At the r2SCAN+rVV10 level, Cu2CdGeTe4 [I-42m] shows a formation enthalpy of -0.2 eV/atom.

At the r2SCAN with HSE06 band edges level, interstitial H in α-YSF [P4/nmm] (in the growth that favours it most) shows a formation energy (charge +1, Fermi level at VBM) of 0.18 eV, a formation energy (charge 0, Fermi level at VBM) of 2.44 eV and a formation energy (charge -1, Fermi level at VBM) of 5.07 eV.

According to r2SCAN with HSE06 band edges, Tb substituting for Pd in ZnPdF₆ (zinc palladium fluoride) [R3̄] (remark: further charges may be stable) has an unpaired electron count excluding 4f shells at charge 0 of 1 and an unpaired electron count excluding 4f shells at charge -1 of 0.00.

At the r²SCAN level, a random solid solution of Ag₀.₃₃₃Cu₂.₆₆₇AsS₄ [No. 31] shows an alloy formation energy relative to the end members of 7.9 meV atom⁻¹, a mixing enthalpy interaction parameter of 0.212 eV per shared site, a mass density of 4.57 g/cc and a volume in excess of the Vegard's law prediction of 0.0 %.

At the r2SCAN+rVV10 with HSE06 band edges level, an As-on-Se substitution (AsSe) in Rb₂Pd₃Se₄ [No. 70] (optimal growth conditions for forming the defect) shows a formation energy (charge +1, Fermi level at VBM) of 0.69 eV, a formation energy (charge 0, Fermi level at VBM) of 0.92 eV and a formation energy (charge -1, Fermi level at VBM) of 1.71 eV.

According to r²SCAN, a pair made of a Mg-on-Ga substitution and an interstitial H atom (Mg_Ga–Hᵢ) in zinc blende GaAs has a metastable (−1/−2) CTL above the VBM of 0.49 eV.

At the r²SCAN level, an ordered In₁.₇₅Ga₀.₂₅O₃(21-1) slab [No. 15] (terminated by 3 O over 2 O) shows a surface energy of 1.0 J m-2.

According to r2SCAN with HSE06 band edges, O vacancy in La2W2O9 [P-1] (site 2i at 0.18 0.53 0.9, in the growth that favours it most) (remark: further charges may be stable) has a formation energy ΔE_f with the Fermi level at the center of the bandgap of -1.00 eV.